Computed values

tetragonal InCs<sub>2</sub>H<sub>5</sub> in P4/mmm (+1% [110] uniaxial strain) was studied in r²SCAN, where its m<sub>h</sub>* (harmonic average over directions) equals 0.815 m0, its strain-induced change in total energy equals 0.052 meV per atom and its uniaxial stress σ (positive in tension) equals 0.141 GPa.